| Compound | Space group | System | Theory | Remark | Stable dopant charge state q (the only one) [e] |
|---|---|---|---|---|---|
| cubic ordered In$_{0.75}$Al$_{0.25}$As | P$\bar{4}$3m | Bi at the As position (BiAs), an ordered alloy | hybrid DFT (HSE06) | - | 0.00 |
| cubic gallium monophosphide | - | Pd interstitial ($\mathrm{Pd_{i}}$) | r2SCAN with HSE06 band edges | a lower state may be missing; a further charge may be stable | 0.00 |
| luzonite Ga$_{0.75}$Al$_{0.25}$As | - | Sb at the As position (SbAs), an ordered alloy | r2SCAN with HSE06 band edges | - | 0.00 |
| cubic Sc2O3 | Ia-3 | Gd on Sc's site, on the 24d site with 6 O neighbours at a mean 2.12 Å | hybrid DFT (HSE06) | a further charge may be stable | 0.00 |
| monoclinic BiSbTe$_{3}$ | P2/m | Se at the Te position (SeTe), an ordered alloy, on the 1e site with 2 Sb + 4 Bi neighbours at a mean 3.23 Å | hybrid DFT (HSE06) | this method missed its lab check | 0.00 |
| trigonal Te | P3121 | interstitial Pt | r2SCAN+rVV10 with HSE06 band edges | a lower state may be missing; a further charge may be stable; this method missed its lab check | 0.00 |
| PbZrO3 | Pbam | Na on Pb's site, on the 4h site with 8 O neighbours at a mean 2.73 Å | r2SCAN with HSE06 band edges | a further charge may be stable; this method missed its lab check | -1 |
| hexagonal indium mononitride | - | Ba at the In position (BaIn) | DD-RSH-CAM | a further charge may be stable; this method missed its lab check | 0.00 |
| cubic ordered In$_{0.25}$Al$_{0.75}$P | P$\bar{4}$3m | Sc at the Al position (ScAl), an ordered alloy | DD-RSH-CAM | - | 0.00 |
| orthorhombic Sb2Se3 | Pnma | O on Se's site, on the 4c site with 3 Sb neighbours at a mean 2.76 Å | DD-RSH-CAM | a lower state may be missing | 0.00 |